Simulation summary

Crystal	Symmetry	Case	Functional	Remark	ΔEB(Cl 2p) relative to Cl_C (q = +3) [eV]
4H-SiC	P63mc	Cl on C's site next to a vacancy of C, 4H polytype, charge +3, on the C site with 4 Si at 1.89 Å and the C site with 4 Si at 1.88 to 1.90 Å, atom: Cl with 4 Si at 2.24 to 2.61 Å, part of the defect	PBEsol ΔSCF on r2SCAN geometries	such values missed their lab check, which had only other elements	-0.35